First-principles data

Cd5 S2 Se4 Zn1 in P31m, #157, (10-10) facet, 12.6 Å film by PBEsol => valence band maximum below the vacuum level 5.80 eV